Ag1 Cs2 F6 Ga1 (P-3m1), keeping the AgTl2GaF6 lattice by HSE06 -> computed energy band gap 5.36 eV